First-principles data

monoclinic HfO2 [P21/c], niobium incorporated on the hafnium sublattice, charge state +1
functional: r²SCAN
remark: such values missed their lab check, which had only other elements; the frozen core may make Hf's shifts 10 to 20% too large
initial-state Hf 4f core-level shift ΔE_B with respect to the perfect crystal for the atom at 3.3 Å from the defect centre: 0.27 eV
initial-state Hf 4f core-level binding-energy shift relative to the perfect crystal (single atom 3.4 Å from the defect center, lower value of the 2 inequivalent sites at that distance): 0.18 eV
initial-state Hf 4f core-level binding energy shift relative to the pristine crystal, averaged over 2 atoms at 3.4 Å from the defect center (higher value of 2 inequivalent site types at that distance): 0.25 eV
average change in hafnium 4f binding energy from its perfect-crystal value for 2 atoms 3.5 Å from the defect center (initial-state approximation): 0.17 eV
initial-state Hf 4f core-level shift ΔE_B with respect to the perfect crystal for the atom at 3.6 Å from the defect centre: 0.19 eV
initial-state Hf 4f core-level shift ΔE_B with respect to the perfect crystal for the atom at 3.9 Å from the defect centre: 0.31 eV